First-principles data

When ZrCoSb (space group F-43m) (on the lattice of ZrCoBi) is calculated with DFT (PBE), the magnetic moment is 0.0 μB per atom.